Simulation summary

With OFR2, we obtain for Mg5S4Te [I-4, tetragonal] an average electron effective mass of 0.24 m_e.
With DFT-PBEsol, we obtain for Br2CaH4Se2 [C2/m, monoclinic] an average electron effective mass of 0.77 m_e.
With optB88-vdW, we obtain for Mg4S2SeTe [Pmm2, orthorhombic] an average electron effective mass of 0.25 m_e.
Calculations on Hg2MnS2Se2Zn [P1, triclinic] with r2SCAN+rVV10 yield an average electron effective mass of 0.11 m_e.
With optB88-vdW, we obtain for Cs2LiNaSeTe [I212121, orthorhombic] an average electron effective mass of 0.24 m_e.
Calculations on Cd3S3Se2Zn2 [R3m, rhombohedral] with DFT-PBEsol yield an average electron effective mass of 0.10 m_e.
Calculations on CaZrO3 [R-3c] with DFT (r2SCAN) yield an average electron effective mass of 0.73 m_e.
With DFT (r2SCAN), we obtain for Au2CdI4 [P-42m, tetragonal] an average electron effective mass of 0.19 m_e.
With r2SCAN+D4, we obtain for As2H3Li3 [Pm, monoclinic] (remark: doubtful) an average electron effective mass of 0.55 m_e.
Calculations on BaIn2P2 [R-3m] with LMBJ yield an average electron effective mass of 0.13 m_e.
Calculations on HfMn2O6 [P-31m, trigonal] with r2SCAN+rVV10 (remark: not the ground state; doubtful) yield an average electron effective mass of 1.94 m_e.
Calculations on CsNa2P2Rb3 [P3m1, trigonal] with DFT-PBEsol yield an average electron effective mass of 0.13 m_e.
With optB88-vdW, we obtain for Al2As3Ga2Sb [Pmm2, orthorhombic] an average electron effective mass of 0.03 m_e.
Calculations on BiSSbTe2 [Cm, monoclinic] with r2SCAN+D3(BJ) yield an average electron effective mass of 0.17 m_e.
Calculations on ThOsH6 [R-3m] with AK13 (remark: doubtful) yield an average electron effective mass of 3.51 m_e.
With rev-vdW-DF2, we obtain for RbK2LuBr6 [R3] an average electron effective mass of 0.37 m_e.